formula	symmetry	functional	remark	highest phonon wavenumber at q = 0 (without LO–TO splitting) [cm^-1]
tetragonal NiCo2Fe2	I4mm, No. 107	EAM (force field)	without LO-TO splitting	284